Calculated properties

Formula; System; Theory; Remark; Result
gaseous Si(NH2)3(OSi(OCH3)2(CH2CH2CH3)); -; ωB97X-D3(BJ); -; dipole moment 1.41 D
free pair of neutral chlorine and nickel atoms; lowest state found, a positive value means Ni is the positive end of the dipole; scalar-relativistic r²SCAN; -; "electric dipole moment μ(r = 1.1 Å) 1.71 D; electric dipole moment μ(r = 1.2 Å) 2.00 D; electric dipole moment μ(r = 1.3 Å) 2.16 D; electric dipole moment μ(r = 1.4 Å) 2.31 D; electric dipole moment μ(r = 1.5 Å) 2.51 D; electric dipole moment μ(r = 1.6 Å) 2.75 D"
gaseous Hf(OMe)4(OH2); name: aquatetramethoxohafnium; ωB97M-V without VV10//ωB97X-D3(BJ); -; dipole moment 0.89 D
free pair of neutral lithium and magnesium atoms; lowest state found, a positive value means Mg is the positive end of the dipole; scalar-relativistic r²SCAN; -; "electric dipole moment μ(r = 1.2 Å) -1.19 D; electric dipole moment μ(r = 1.3 Å) -1.35 D; electric dipole moment μ(r = 1.4 Å) -1.45 D; electric dipole moment μ(r = 1.5 Å) -1.50 D; electric dipole moment μ(r = 1.6 Å) -1.52 D; electric dipole moment μ(r = 1.8 Å) -1.57 D"
gaseous HfCl2Br; name: bromodichlorohafnium; ωB97M-V without VV10//ωB97X-D3(BJ); -; dipole moment 0.08 D
an isolated pair of neutral V and Cr atoms; lowest electronic state found, positive if the Cr end is positive; scalar-relativistic r²SCAN; -; "electric dipole moment μ(r = 1.1 Å) -0.81 D; electric dipole moment μ(r = 1.2 Å) -0.75 D; electric dipole moment μ(r = 1.3 Å) -0.64 D; electric dipole moment μ(r = 1.4 Å) -0.57 D; electric dipole moment μ(r = 1.5 Å) -0.78 D; electric dipole moment μ(r = 1.6 Å) -0.09 D"
gaseous Hf(NMe2)3(SMe); -; PBE0-D3(BJ); -; "dipole moment 2.40 D; highest occupied molecular orbital eigenvalue, ε_HOMO -6.01 eV; calculated frontier orbital energy gap 5.62 eV; zero-point correction 742.4 kJ/mol; entropy at 298 K and standard pressure 617 J/(mol K); harmonic ν̃ of the most intense IR band 2972 cm⁻¹"
gaseous Sn(SH); name: (sulfanyl)tin; ωB97M-V without VV10//ωB97X-D3(BJ); -; dipole moment 1.54 D
gaseous InF3(OH2); -; PBE0-D3(BJ); -; "dipole moment 4.19 D; highest occupied molecular orbital eigenvalue, ε_HOMO -10.47 eV; calculated frontier orbital energy gap 8.10 eV; zero-point correction 79.6 kJ/mol; entropy at 298 K and standard pressure 377 J/(mol K); harmonic ν̃ of the most intense IR band 512 cm⁻¹"
gaseous LuF3; -; PBE0-D3(BJ); -; "dipole moment 0.55 D; highest occupied molecular orbital eigenvalue, ε_HOMO -10.67 eV; calculated frontier orbital energy gap 8.07 eV; zero-point correction 12.2 kJ/mol; entropy at 298 K and standard pressure 322 J/(mol K); harmonic ν̃ of the most intense IR band 576 cm⁻¹"
free pair of neutral silicon and molybdenum atoms; lowest state found, a positive value means Mo is the positive end of the dipole; scalar-relativistic r²SCAN; -; "electric dipole moment μ(r = 0.2 Å) -0.05 D; electric dipole moment μ(r = 0.25 Å) -0.91 D; electric dipole moment μ(r = 0.3 Å) -1.58 D; electric dipole moment μ(r = 0.35 Å) -2.00 D; electric dipole moment μ(r = 0.4 Å) -5.44 D; electric dipole moment μ(r = 0.45 Å) 3.29 D"
an isolated pair of neutral Ag and Tl atoms; lowest electronic state found, positive if the Tl end is positive; scalar-relativistic r²SCAN; -; "electric dipole moment μ(r = 0.9 Å) 1.30 D; electric dipole moment μ(r = 1 Å) -1.05 D; electric dipole moment μ(r = 1.1 Å) 1.67 D; electric dipole moment μ(r = 1.2 Å) 1.32 D; electric dipole moment μ(r = 1.3 Å) 0.11 D; electric dipole moment μ(r = 1.4 Å) 0.63 D"
gaseous SiH2(NHMe2); -; PBE0-D3(BJ); -; "dipole moment 5.30 D; highest occupied molecular orbital eigenvalue, ε_HOMO -5.22 eV; calculated frontier orbital energy gap 4.60 eV; zero-point correction 291.8 kJ/mol; entropy at 298 K and standard pressure 322 J/(mol K); harmonic ν̃ of the most intense IR band 1984 cm⁻¹"
gaseous [ZnH(OEt)]2; -; PBE0-D3(BJ); -; "dipole moment 0.01 D; highest occupied molecular orbital eigenvalue, ε_HOMO -7.68 eV; calculated frontier orbital energy gap 7.39 eV; zero-point correction 404.1 kJ/mol; entropy at 298 K and standard pressure 476 J/(mol K); harmonic ν̃ of the most intense IR band 1139 cm⁻¹"
gaseous CoO(OH); name: hydroxooxocobalt; ωB97M-V without VV10//ωB97X-D3(BJ); -; dipole moment 2.15 D
gaseous W(SiH3)2Cp2; -; ωB97X-D3(BJ); -; dipole moment 5.70 D
free pair of neutral sulfur and ruthenium atoms; lowest state found, a positive value means Ru is the positive end of the dipole; scalar-relativistic r²SCAN; -; electric dipole moment μ(r = 2 Å) 3.35 D
gaseous ScCp2(OSiMe3); -; PBE0-D3(BJ); -; "dipole moment 1.05 D; highest occupied molecular orbital eigenvalue, ε_HOMO -6.25 eV; calculated frontier orbital energy gap 4.86 eV; zero-point correction 744.0 kJ/mol; entropy at 298 K and standard pressure 594 J/(mol K); harmonic ν̃ of the most intense IR band 1005 cm⁻¹"
gaseous SBr2; -; PBE0-D3(BJ); -; "dipole moment 0.02 D; highest occupied molecular orbital eigenvalue, ε_HOMO -7.00 eV; calculated frontier orbital energy gap 4.14 eV; zero-point correction 5.9 kJ/mol; entropy at 298 K and standard pressure 304 J/(mol K); harmonic ν̃ of the most intense IR band 431 cm⁻¹"
free pair of neutral manganese and cesium atoms; lowest state found, a positive value means Cs is the positive end of the dipole; scalar-relativistic r²SCAN; -; "electric dipole moment μ(r = 0.7 Å) 0.81 D; electric dipole moment μ(r = 0.8 Å) 2.74 D; electric dipole moment μ(r = 0.9 Å) 1.23 D; electric dipole moment μ(r = 1 Å) 1.25 D; electric dipole moment μ(r = 1.1 Å) 1.31 D; electric dipole moment μ(r = 1.2 Å) 0.10 D"
gaseous [WBr5]2; -; PBE0-D3(BJ); a ground state's spin is unsure; "dipole moment 0.00 D; highest occupied molecular orbital eigenvalue, ε_HOMO -7.01 eV; calculated frontier orbital energy gap 2.23 eV; zero-point correction 24.8 kJ/mol; entropy at 298 K and standard pressure 702 J/(mol K); harmonic ν̃ of the most intense IR band 256 cm⁻¹"
gaseous Al6(C3H7N)6H6 (C3H7N has SMILES CC(C)[N-2]); from the crystal with space group P-1, 4 formula units per primitive cell; rev-vdW-DF2; -; "dipole moment 0.00 D; d_avg(Al–N) 1.931 Å; mean bridged Al-Al distance 2.710 Å"
gaseous MoH(CO)2(NO); -; ωB97X-D3(BJ); -; dipole moment 3.24 D
free pair of neutral zinc and technetium atoms; lowest state found, a positive value means Tc is the positive end of the dipole; scalar-relativistic r²SCAN; -; "electric dipole moment μ(r = 0.7 Å) 4.37 D; electric dipole moment μ(r = 0.8 Å) 4.75 D; electric dipole moment μ(r = 0.9 Å) 4.82 D; electric dipole moment μ(r = 1 Å) 4.57 D; electric dipole moment μ(r = 1.1 Å) 4.13 D; electric dipole moment μ(r = 1.2 Å) 4.00 D"
gaseous Mg(acac)2(PMe3); acac: acetylacetonato; PBE0-D3(BJ); -; "dipole moment 3.15 D; highest occupied molecular orbital eigenvalue, ε_HOMO -6.16 eV; calculated frontier orbital energy gap 5.37 eV; zero-point correction 891.9 kJ/mol; entropy at 298 K and standard pressure 725 J/(mol K); harmonic ν̃ of the most intense IR band 1662 cm⁻¹"
gaseous SbHCl2; name: dichlorohydridoantimony; ωB97M-V without VV10//ωB97X-D3(BJ); -; dipole moment 2.65 D
gaseous ZnMe(NHMe); -; PBE0-D3(BJ); -; "dipole moment 0.23 D; highest occupied molecular orbital eigenvalue, ε_HOMO -5.90 eV; calculated frontier orbital energy gap 5.51 eV; zero-point correction 232.3 kJ/mol; entropy at 298 K and standard pressure 358 J/(mol K); harmonic ν̃ of the most intense IR band 2982 cm⁻¹"
gaseous As(OMe)2; name: dimethoxoarsenic; ωB97M-V without VV10//ωB97X-D3(BJ); -; dipole moment 0.79 D
gaseous [InMe2(SMe)]2; -; PBE0-D3(BJ); -; "dipole moment 0.42 D; highest occupied molecular orbital eigenvalue, ε_HOMO -6.83 eV; calculated frontier orbital energy gap 6.30 eV; zero-point correction 581.6 kJ/mol; entropy at 298 K and standard pressure 639 J/(mol K); harmonic ν̃ of the most intense IR band 726 cm⁻¹"
gaseous TaClBr; name: bromochlorotantalum; ωB97M-V without VV10//ωB97X-D3(BJ); a ground state's spin is unsure; dipole moment 0.04 D
gaseous CuCp(N2); name: (cyclopentadienyl)(dinitrogen)copper; ωB97M-V without VV10//ωB97X-D3(BJ); -; dipole moment 2.12 D
gaseous MnO; name: manganese monoxide; ωB97M-V without VV10//ωB97X-D3(BJ); -; dipole moment 5.40 D